With GGA-PBE, we obtain for ordered AlP0.2As0.6Sb0.2 (R3m, rhombohedral) (remark: doubtful) an effective mass of electrons of 0.35 m_0.
With PBE+D3(BJ), we obtain for Li6AsPO8 (Pm) an effective mass of electrons of 0.78 m_0.